| formula | method | result |
|---|---|---|
| phosphorus dopant replacing silicon at site 2 of atomic plane 4 (coordinated by 4 Si) at the interface between silicon and amorphous Co0.50Si0.50, sample 1 | r2SCAN (our DFT code, on VASP's structure) | bulk-to-site segregation energy -0.63 eV; change in n-type Schottky barrier height -0.550 eV |
| reaction of the F2Si moiety of F-capped cyclo-Si3O3 with HF | CCSD(T) at the basis limit | energy of reaction -0.524 eV |
| oxygen migration along the O–Si⁴⁺–O path in a-SiO2 (model D, site 80, Si–O–Si angles 128° and 124°) | r2SCAN (CP2K, relaxed) | defect formation energy E_form, taking the atom in crystalline silicon as the reference 4.12 eV |
| O_ads on Au(111) covered with one monolayer of Tc (strain = -0.5%) | PET-MAD (a learned potential) | oxygen adsorption energy (θ = 1/4 ML) -5.93 eV; adsorption energy of oxygen on increasing the coverage from 1/4 to 1/2 ML -4.33 eV; differential adsorption energy of oxygen on going from 1/2 to 1 monolayer -3.92 eV; surface-normal vibrational wavenumber of O at 1/4 ML 558 cm^-1 |